Calculated properties

We ran G0W0@ωB97X-D3(BJ)//ωB97X-D3(BJ) on gaseous Ir(OMe)2 (name: dimethoxoiridium) (remark: not checked against measurements; a ground state's spin is unsure) and found that its BE of occupied level 13 (levels counted from the highest, degeneracies grouped) is 17.6 eV, its BE of occupied level 14 (levels counted from the highest, degeneracies grouped) is 22.4 eV, its BE of occupied level 15 (levels counted from the highest, degeneracies grouped) is 23.0 eV, its BE of occupied level 16 (levels counted from the highest, degeneracies grouped) is 31.0 eV and its BE of occupied level 17 (levels counted from the highest, degeneracies grouped) is 31.6 eV.
We ran binary-encounter-Bethe (BEB) theory on G0W0 levels//ωB97X-D3(BJ) on gaseous TaF5(CO) (name: carbonylpentafluorotantalum) (remark: not checked against measurements) and found that its k_iz (Maxwellian, T_e = 2 eV) is 2.6e-17 m³/s, its k_iz (Maxwellian, T_e = 3 eV) is 4.9e-16 m³/s, its k_iz (Maxwellian, T_e = 5 eV) is 6e-15 m³/s and its k_iz (Maxwellian, T_e = 10 eV) is 5e-14 m³/s.
We ran HISS on O-site N near the a-SiO2/a-InGaZnO4 interface (1.3 Å into the amorphous InGaZnO4 from interface 1, at a site bonded to 1 Ga + 2 In) (remark: one site in one model; a metastable level in HSE06; not converged with the cell's size; the same calculation in HSE06 missed its lab check) and found that its thermodynamic transition level ε(+1/0) relative to the valence band maximum of amorphous InGaZnO4 is 1.46 eV.
We ran PBEsol on Ta-vacancy-assisted migration of Ta-site Cr in theta-TaN (path: the lowest for long-range travel within one plane) (remark: not checked against measurements) and found that its lowest principal component of the activation elastic dipole tensor, transition state minus the orientation average of the ground state (positive if the crystal expands) is -1.6 eV, its middle eigenvalue of ΔP = P_saddle − ⟨P_ground state⟩, with ⟨ ⟩ the average over orientations (positive for lattice expansion) is 4.8 eV and its highest principal value of the activation elastic dipole tensor (saddle point minus orientation-averaged ground state, positive for expansion) is 17.6 eV.
When α-Ga2O3 (R-3c) with Ti at 3.12% of the Ga positions and a dopant density of 1.3 × 10²¹ /cm³ (periodic array of neutral dopants, at the undoped r2SCAN lattice, site symmetry 1, no spin-orbit coupling) is calculated with TASK on r2SCAN geometries (remark: not checked against measurements; another form is close in energy, and other methods may prefer it), the net magnetic moment per dopant is 1 μ_B, the Ti magnetic moment is 0.94 μ_B and the local magnetic moment on the neighbors of Ti is -0.08 μ_B.
When Cu diffusing by the vacancy mechanism in cubic IrAl in Pm-3m, No. 221 (on Al's site, paired with a vacancy of Al) is calculated with r2SCAN, the QTAIM (Bader) net atomic charge of Cu at the saddle point is 0.29 e, the Cu magnetic moment at the saddle point is 0 μ_B, the saddle-point relaxation volume is -1.0 Å^3, the minimum Cu-Ir distance at the transition state is 2.60 angstrom and the minimum Cu-Al distance at the transition state is 2.93 angstrom.
We ran r2SCAN+rVV10 on the band of the antisymmetric N-H stretch of weakly hydrogen-bonded NH2 bonded to Si (mixed with the symmetric N-H stretch of hydrogen-bonded NH2 bonded to Si; one mode per cell) at the reacting site before the step N-H* + SiMe3(NMe2) → N-SiMe3* + HNMe2 on amorphous Si3N4 with 4.3 NH2 and 4.3 NH per nm² (1.2 nm² cell) (remark: such values missed their lab check in r2SCAN+rVV10; one small patch, and a learned potential made the glass; rough for a hydrogen-bonded group) and found that its anharmonic frequency (Morse estimate) is 3354 1/cm.
When the third transition state in the aqueous cleavage of the Hf-O bond of Hf(OH)3-OZr(OH)3 (a cluster model of doped or mixed HfO2) by HF with H3O⁺ (3 further explicit waters, etchant at 1 mol/L, its parts already together, a path on which the metal first binds the new group; at this point: Hf-O breaks) is calculated with ωB97M-V/SMD//B3LYP-D4, the Hf-O Wiberg bond order (bond to the leaving group) is 0.12.
When a single Nb adatom at a close-packed step of Ag(100) is calculated with transition-state theory on PBEsol with r2SCAN+rVV10's prefactor (remark: the same calculation in r2SCAN+rVV10 missed its lab check on barriers; the adatom is metastable, as it's lower once it enters or rearranges the surface), the hopping rate per path along the step edge, at its foot, at 25 °C is 130000 s⁻¹, the hopping rate per path along the step edge, at its foot, at 100 °C is 3.9e+06 s⁻¹, the hopping rate per path along the step edge, at its foot, at 250 °C is 1.8e+08 s⁻¹ and the hopping rate per path along the step edge, at its foot, at 400 °C is 1.5e+09 s⁻¹.
We ran HSE06 on W replacing Ga (WGa) in beta-Ga2O3 (octahedral Ga site, charge +2, 1 unpaired electron) and found that its 5th to 6th shortest W–O interatomic distance is 2.07 angstrom and its bond-stretching force constant k between W and its 5th through 6th closest O atoms is 5.4 eV/Å².
We ran r2SCAN+rVV10 on the reaction Hf* + F* + Zn(C2H5)2(g) → Hf(C2H5)* + ZnF(C2H5)(g) at a top Hf atom (originally bonded to 6 F) on a-HfOF2 (1.39 nm² cell) (remark: not checked against measurements; a state may be metastable; one site of one small amorphous model) and found that its reaction energy of the ligand's uptake is 1.08 eV.
We ran RPBE//rev-vdW-DF2 on cyclo[C(CHC)CHCHCHCH]* ⟶ cyclo[C(CHC)CCHCHCH]* + H* on Ni2Al3(10-11) with Al termination and found that its transition-state energy relative to the adsorbed reactant is 1.34 eV.
We ran HSE06 on r2SCAN geometries on an In atom (bonded to 5 O; 3.03 Å from the defect) at interstitial H (charge +1; as a hydroxyl; nearest metals In at 2.6 Å, In at 2.7 Å, In at 2.7 Å, In at 3.0 Å and In at 3.1 Å) in amorphous In-Ga-Zn oxide (In:Ga:Zn = 4:1:1) (remark: such values missed their lab check, which had only other elements; a learned potential made the glass) and found that its ¹¹⁵In C_Q is 240 MHz.
We ran rev-vdW-DF2 on the elementary step N2O(ad) → NO(ad) + N(ad) on acac-modified Ir(111) (ligand density 3.1 nm⁻²) (1.61 nm² cell, acac: acetylacetonate) (remark: this method missed its lab check on clean surfaces' barriers; the layer has a lower arrangement that the search missed; the barrier may be far too high, as the path may not begin at the reactant's lowest pose; the search may have missed a lower arrangement of the layer; the clean surface's cell may differ in width) and found that its change in transition-state energy from the clean surface, with both energies relative to the gas is 0.34 eV.
When an ordered monolayer of the carboxylic acid C13H10O2 (R-COOH → RCOO* + ½ H2, R = biphenyl-4-yl) on Co(0001) (clean surface) is calculated with optB88-vdW on rev-vdW-DF2 geometries (remark: this kind of calculation missed its lab check), the most favourable monolayer density in terms of energy per molecule (of 3.17, 3.81 and 4.76) is 4.76 molecules/nm².
When P on Si's site with added H near the interface of nitrided SiO2 on the polar faces of 4H-SiC (3.3 Å into the 4H-SiC from interface 1, the Si face, (0001), of 4H-SiC against nitrided SiO2) is calculated with TASK (remark: one site in one model; the passivant doesn't stay bonded at the defect; its depth differs with its charge; the same calculation in HSE06 missed its lab check), the (+2/+1) charge transition level above the VBM of 4H-SiC is 0.33 eV.
When an O atom (bonded to 4 Zn; 2.88 Å from the defect) at interstitial H (charge -1; as H on metal; nearest metals Zn at 1.7 Å, Zn at 1.7 Å, Ga at 2.9 Å, Zn at 3.2 Å and Zn at 3.2 Å) in amorphous Ga-Zn oxide (Ga:Zn = 1:5) is calculated with r2SCAN (remark: such values missed their lab check; a learned potential made the glass; usually not the lowest form at this charge), the ¹⁷O quadrupolar coupling constant C_Q is -2.38 MHz and the EFG asymmetry parameter η is 0.40.
We ran r2SCAN on a Ga atom (bonded to 4 O; 3.61 Å from the defect) at an O vacancy (charge +2; the missing O was bonded to 1 In and 2 Ga; nearest metals Ga at 2.1 Å, In at 2.1 Å, Ga at 2.6 Å, Ga at 3.0 Å and In at 3.5 Å) in amorphous In-Ga-Zn oxide (In:Ga:Zn = 1:4:1) (remark: such values missed their lab check; a learned potential made the glass) and found that its ⁷¹Ga quadrupolar coupling constant C_Q is 17.1 MHz and its EFG asymmetry parameter η is 0.86.
When the gas-phase dissociation Ti(C5Me5)H3 → Ti(C5Me5)H2 + H is calculated with ωB97M-V//ωB97X-D3(BJ) (remark: not checked against measurements), the D_0 is 2.37 eV.
We ran transition-state theory on PBEsol on an isolated Ru adatom on one pseudomorphic Ru layer grown on Ta(110) (remark: not checked against measurements; the adatom is partly embedded, or the surface buckles under it; the clean slab's structure differs between functionals; the added element's arrangement is assumed; the prefactor is assumed, and may be tenfold off) and found that its rate per path of the adatom exchange mechanism with a surface-layer atom at 25 °C is 38000 s⁻¹, its rate per path of the adatom exchange mechanism with a surface-layer atom at 100 °C is 2.1e+06 s⁻¹, its rate per path of the adatom exchange mechanism with a surface-layer atom at 250 °C is 2.3e+08 s⁻¹ and its rate per path of the adatom exchange mechanism with a surface-layer atom at 400 °C is 3.2e+09 s⁻¹.
When vanadium replacing Al in YAG (Y3Al5O12) (on the 16a site with 6 O neighbours at a mean 1.92 Å) is calculated with DD-RSH-CAM (remark: this method missed its lab check on levels), the E_ZPL (electron capture, initial charge +1) is 4.77 eV, the reorganization energy for electron capture by the q = +1 defect is 1.20 eV, the mean energy of the phonons coupled to electron capture by a center of charge +1 is 89 meV, the S (Huang–Rhys, lower bound) for e⁻ capture at q = +1 is 13.5, the classical NMP barrier (e⁻ capture, initial charge state +1) is 2.67 eV and the peak emission energy E_em for electron capture at charge +1 (if radiative) is 3.58 eV.
When hexagonal TiSi2 in P6_222, No. 180 (C40 structure, in tension along [10-10], other stresses relaxed) is calculated with RPBE, the Cauchy stress at 13.2% tensile strain is 20.9 GPa, the Cauchy stress at 13.6% tensile strain is 21.0 GPa, the Cauchy stress at 14.1% tensile strain is 21.0 GPa, the Cauchy stress at 14.5% tensile strain is 20.7 GPa, the Cauchy stress at 14.8% tensile strain is 20.6 GPa and the Cauchy stress at 15% tensile strain is 20.3 GPa.
We ran optB88-vdW on rev-vdW-DF2 geometries on an ordered monolayer of the carboxylic acid C11H5F17O2 (R-COOH → RCOO* + H*, R = 1H,1H,2H,2H-perfluorodecyl, H* on a surface anion) on Al2O3(1-102) (α phase, clean surface) (2.05 molecules per nm², 1 per cell) (remark: this kind of calculation missed its lab check; such changes were mostly too negative) and found that its ΔΦ (vacuum level shift, no band bending) is -1.11 eV.
When P-for-Si substitution near the Si4O5N2/Si(001) interface (1.6 Å into the amorphous Si4O5N2 from interface 2, at a site bonded to 1 N + 3 O) is calculated with TASK (remark: one site in one model; one charge is only metastable; includes a wider rearrangement of the stack; the same calculation in HSE06 missed its lab check), the E_t − E_v (+1/0), Si is 1.33 eV, the E_t − E_v (+1/-1), Si is 1.29 eV and the E_t − E_v (0/-1), Si is 1.25 eV.